Computed values

vdW-DF3-opt1 gives the (110) ordered YTe₀.₅Se₀.₅ surface (P4mm) (11.6 Å thick film) a work function of 3.30 eV.

HSE06 predicts that a slab cut parallel to the (100) plane of Pt₅Rh (~10 Å thick) has a work function of 5.68 eV.